With r²SCAN+rVV10, we obtain for the 155Gd nuclear gamma resonance (NGR) spectrum of Bi2Gd2Cs2S [I4/mmm] an isomer shift δ at the Gd site referred to a source embedded in SmPd3 of 0.50 mm/s, a quadrupole coupling eQV_zz at the Gd site of 7.06 mm/s, a gadolinium electric field gradient (V_zz) of 16.0 ×10²¹ V/m² and an EFG asymmetry (Gd) of 0.98.